Simulation summary

At the r2SCAN+rVV10 level, the reaction 1/2 Cl2(g) → Cl(surface) on initially unpassivated, dimerized germanium (100) in the buckled p(2×2) structure, after adsorbing 6.3 chlorine atoms per nm² (1.28 nm² surface cell) (remark: this method missed its lab check on metals) shows an average reaction energy from zero to this coverage of -2.24 eV and an average ΔE of reaction over the coverage range from 4.7 per nm² to the present coverage of -2.22 eV.